Simulation summary

HSE06@PBE predicts that a two-dimensional crystal of ordered W$_{0.5}$Mo$_{0.5}$Se$_{1.5}$Te$_{0.5}$ [Pmc2$_1$] (2 monolayers) has a theoretical band gap of 1.4 eV.
HSE06@PBE predicts that Cd2ZnS2Te [P1] has a theoretical band gap of 1.6 eV.